DFT-PBE gives the (100) surface of ordered Al0.5Ga0.5N in Pca21, #29 (8.2 Å thick film) an electron affinity of 3.62 eV.
DFT-PBE gives the (10-10) surface of TiSiC2 in P63mc, #186 (5.5 Å thick film) an electron affinity of 2.92 eV.
DFT-PBE predicts that the (100) surface of FeAlF5 in Immm, #71 (7.2 Å thick film) has an electron affinity of 4.51 eV.
DFT-PBEsol predicts that the (110) surface of ordered Sn0.5Si0.5O2 in C2221, #20 (15.3 Å thick film) has an electron affinity of 5.77 eV.
DFT (LDA) gives a (001)-oriented film of iron(II) disulfide (FeS2) (≈8-Å-thick layer) an electron affinity of 4.75 eV.
DFT-PBE predicts that the (11-20) surface of ordered Cd0.5Hg0.5S in R3m, #160 (6.3 Å thick film) has an electron affinity of 4.47 eV.
DFT-r2SCAN gives the (10-10) surface of KSnAs in P63mc (3.6 Å film) an electron affinity of 3.67 eV.
DFT-r2SCAN predicts that the (100) surface of tetragonal zirconium dioxide (7.2 Å thick film) has an electron affinity of 2.17 eV. When ZrO2 (phase not stated) is measured, the electron affinity is 2.4 eV.
DFT-r2SCAN gives a (100)-oriented film of MgFeF4 (approximately 10 Å in thickness, {110}-oriented with respect to the parent tetragonal axes) an electron affinity of 4.96 eV.
BLYP predicts that the (11-20) surface of rubidium monoxide (Rb2O) in R-3m, #166 (10.7 Å thick film) has an electron affinity of 1.68 eV.
PW91 predicts that the (100) surface of YAlO3 in Pnma (5.3 Å film) has an electron affinity of 2.33 eV.
DFT-PBE gives the (010) surface of monoclinic silver(I) telluride (6.8 Å thick film) an electron affinity of 4.03 eV.